First-principles data

HSE06@PBE gives BaAg2O2 (space group I41/amd) a calculated bandgap of 3.11 eV. In experiments on bulk PbBi2Te4 (phase not stated), the band gap is 0.2 eV (approximate). rev-vdW-DF2 predicts that a two-dimensional structure of rhombohedral lead bismuth telluride (PbBi2Te4) (space group R3m) (layer number N = 1) (remark: doubtful: the gap is so narrow that the bands may be crossed or inverted) has a calculated bandgap of 0.05 eV.